{"formula": "CsNaPH", "sg": "P3m1", "case": "point defect Ge_{P}, 25% Ge doping", "xc": "DFT (PBEsol)", "theoretical widest gap near the Fermi level [eV]": 0.293}
{"formula": "Cd2Zn3S3Se2", "sg": "R3m", "case": "point defect Al_{Cd} (next to 4 S), 12.5% Al doping", "xc": "HSE06 hybrid DFT", "theoretical widest gap near the Fermi level [eV]": 1.548, "theoretical gap between filled and empty levels [eV]": 0.000}
{"formula": "In2Ga4P5As", "sg": "P3m1", "case": "point defect Pb_{Ga} (site 2 of 4), 25% Pb doping", "xc": "r2SCAN meta-GGA", "remark": "doubtful: the moment doesn't fit the electron count, so bands are partly filled on this k-mesh", "theoretical widest gap near the Fermi level [eV]": 0.223, "theoretical gap between filled and empty levels [eV]": 0.000}
{"formula": "Sn2Pt2S5Se3", "sg": "Pm", "xc": "HSE06+D3(BJ)", "theoretical widest gap near the Fermi level [eV]": 1.331, "theoretical gap between filled and empty levels [eV]": 1.331}
{"formula": "Ba2TlNbO6", "sg": "C2/m", "case": "point defect Cl_{O} (4-fold site), 1 in every 24 substituted", "xc": "DFT (PBEsol)", "theoretical widest gap near the Fermi level [eV]": 1.368, "theoretical gap between filled and empty levels [eV]": 0.000}
{"formula": "Mo3S3Se2Te", "sg": "P1", "case": "point defect V_{S}⁰ (site 2 of 3), supercell of 36 atoms", "xc": "HISS", "theoretical widest gap near the Fermi level [eV]": 0.971, "theoretical gap between filled and empty levels [eV]": 0.971}
{"formula": "BaCu2O2", "sg": "I4_1/amd", "xc": "r2SCAN meta-GGA", "theoretical widest gap near the Fermi level [eV]": 1.650, "theoretical gap between filled and empty levels [eV]": 1.650}
{"formula": "CaSb2S4", "sg": "P1", "case": "point defect V_{S}⁰ (site 5 of 8), supercell of 28 atoms", "xc": "GW (G0W0 from PBEsol)", "theoretical widest gap near the Fermi level [eV]": 1.762, "theoretical gap between filled and empty levels [eV]": 1.762}